Simulation summary

At the HSE06 + spin-orbit coupling level, electrons in Al<sub>2</sub>CS [P-4m2, no. 115] shows a Seebeck coefficient at 600 K and a carrier concentration of 1e+18 cm⁻³ of -414 μV/K, a Seebeck coefficient at 600 K and a carrier concentration of 1e+19 cm⁻³ of -223 μV/K and a Seebeck coefficient at 600 K and a carrier concentration of 1e+20 cm⁻³ of -75 μV/K.
According to r2SCAN and HSE06, PdAgBaF<sub>6</sub> [P1, no. 1] has a wavenumber of the highest-lying longitudinal polar phonon of 573 1/cm.
According to DFT-r2SCAN, SnCo<sub>4</sub>S<sub>8</sub> [F-43m, no. 216] (at 300 K) has a cubic anharmonic force as a percentage of the harmonic force at classical thermal displacements of 15, a 100 × τ<sub>4ph</sub>⁻¹/τ<sub>total</sub>⁻¹ for heat-carrying modes of 2 and a percentage of κ<sub>lat</sub> carried by phonon coherences of 2.
According to DFT-r2SCAN, Rb<sub>2</sub>Zn(H<sub>2</sub>P<sub>2</sub>O<sub>7</sub>)<sub>2</sub>·2H<sub>2</sub>O [P-1, no. 2] has an upper limit of the phonon spectrum of 3493 1/cm, a highest LO phonon frequency at Γ of 3493 1/cm, a first moment of the normalized phonon density of states of 767 1/cm, a Debye temperature from the first moment of the phonon density of states of 1471 K, a largest phonon band gap of 901 1/cm and a zero-point energy (ZPE) of 142.6 meV atom⁻¹.
According to r2SCAN and r2SCAN+rVV10, Al<sub>2</sub>Sr<sub>5</sub>As<sub>6</sub> [Pbam, no. 55] has a wavenumber of the highest-lying longitudinal polar phonon of 340 1/cm.
At the r2SCAN + spin-orbit coupling level, Sn<sub>2</sub>Sb<sub>2</sub>Te<sub>5</sub> [P-3m1, no. 164] (remark: The undoped crystal's own electrons and holes change the coefficient by 10 μV/K or more up to 10¹⁹ per cm³ at 300 K, up to 10²⁰ at 600 K and up to 10²⁰ at 900 K, and the second set's often at heavier doping and lower temperature too. Those values hang on the overlap, and on giving electrons and holes the same relaxation time. r2SCAN can close a real gap. HSE06 gives these bands no gap) shows a ratio of electrical conductivity to relaxation time at 300 K without doping of 7.2 ×10¹⁸ per Ω m s, a ratio of electrical conductivity to relaxation time at 600 K without doping of 14 ×10¹⁸ per Ω m s and a ratio of electrical conductivity to relaxation time at 900 K without doping of 22 ×10¹⁸ per Ω m s.
According to DFT-r2SCAN, TiCu<sub>2</sub>S<sub>3</sub> [C2/m, no. 12] has a vibrational free energy F<sub>vib</sub> at T = 50 K of 40 meV atom⁻¹, a vibrational free energy F<sub>vib</sub> at T = 100 K of 36 meV atom⁻¹, a vibrational free energy F<sub>vib</sub> at T = 200 K of 21 meV atom⁻¹, a vibrational free energy F<sub>vib</sub> at T = 298 K of -4 meV atom⁻¹, a vibrational free energy F<sub>vib</sub> at T = 600 K of -124 meV atom⁻¹ and a vibrational free energy F<sub>vib</sub> at T = 1000 K of -340 meV atom⁻¹.
According to r2SCAN+U, CoB<sub>2</sub>O<sub>4</sub> [C2/c, no. 15] (at 600 K) has a lattice thermal conductivity of 7.8 W m-1 K-1, a lattice contribution to thermal conductivity in the isotopically pure limit of 7.9 W m-1 K-1, a lattice thermal conductivity of a polycrystal with 100 nm grains of 6.4 W m-1 K-1, a phonon thermal diffusivity of 1.8 mm²/s, a volumetric specific heat at constant volume of 4.32 MJ/(m³ K) and an anharmonic linewidth/frequency (heat-capacity-weighted, %) of 2.2.
At the HSE06 + spin-orbit coupling level, holes in Ga<sub>2</sub>Ca<sub>3</sub>Ge<sub>4</sub>O<sub>14</sub> [C2, no. 5] (remark: The holes are so heavy that they may hop rather than move in bands, which the calculation assumes) shows a Seebeck coefficient at 600 K and a carrier concentration of 1e+18 cm⁻³ of 773 μV/K, a Seebeck coefficient at 600 K and a carrier concentration of 1e+19 cm⁻³ of 575 μV/K, a Seebeck coefficient at 600 K and a carrier concentration of 1e+20 cm⁻³ of 376 μV/K and a Seebeck coefficient at 600 K and a carrier concentration of 1e+21 cm⁻³ of 171 μV/K.
According to DFT-r2SCAN, Al<sub>4</sub>Ba<sub>3</sub>O<sub>9</sub> [P-1, no. 2] (at 600 K) has a frequency below which phonons contribute 50% of κ<sub>L</sub> of 40 1/cm and a frequency below which phonons contribute 90% of κ<sub>L</sub> of 319 1/cm.
According to DFT-r2SCAN, NbScO<sub>4</sub> [Pnc2, no. 30] has a mean atomic volume of 11.7 Å³/atom.
According to DFT-r2SCAN, ordered Hf<sub>0.5</sub>Ti<sub>0.5</sub>O<sub>2</sub> [I4<sub>1</sub>/a, no. 88] (remark: has imaginary modes) has a minimum phonon frequency (negative if imaginary) of -34 1/cm, an upper limit of the phonon spectrum of 844 1/cm and a highest LO phonon frequency at Γ of 837 1/cm.
According to r2SCAN+rVV10, Ca<sub>6</sub>Te<sub>5</sub> [C2/m, no. 12] (at 600 K) has a lattice thermal conductivity along the a axis of 2.3 W m-1 K-1, a lattice thermal conductivity κ<sub>l</sub> in the b direction of 2.1 W m-1 K-1 and a LTC along the c-axis of 2.4 W m-1 K-1.
At the DFT-r2SCAN level, OsMg<sub>2</sub>H<sub>6</sub> [Fm-3m, no. 225] (remark: has imaginary modes) shows an electronic part of the relative permittivity (ε<sub>el</sub>) of 4.68, an optical refractive index of 2.16, a birefringence magnitude of 0.000, an optical reflectivity at photon energies below E<sub>g</sub> of 0.135, a clamped-ion polarisability of 9.64 Å³ per formula unit and a wavenumber of the highest-lying longitudinal polar phonon of 1927 1/cm.
At the r2SCAN+U level, WCr<sub>2</sub>F<sub>8</sub> [P-1, no. 2] (at 300 K) shows a frequency below which phonons contribute 50% of κ<sub>L</sub> of 49 1/cm and a frequency below which phonons contribute 90% of κ<sub>L</sub> of 239 1/cm.
According to DFT-r2SCAN, GaBi<sub>2</sub>O<sub>5</sub> [C2/c, no. 15] (remark: has imaginary modes) has a minimum phonon frequency (negative if imaginary) of -403 1/cm.